First-principles data

Formula, Space group, Case, Method, Result
AuNiO2, "P6_3/mmc, hexagonal", using the AuRhO2 cell parameters, MACE-MPA-0 (machine-learned potential), lowest Γ-point phonon frequency excluding acoustic modes (imaginary reported as negative) 57.93 cm-1
Pt3Al, "Pm-3m, cubic", -2.25% [111] uniaxial strain, MACE-MPA-0 (machine-learned potential), "energy difference ΔE with respect to the unstrained lattice 7.381 meV atom⁻¹; uniaxial stress (+ tensile, − compressive) -6.978 GPa"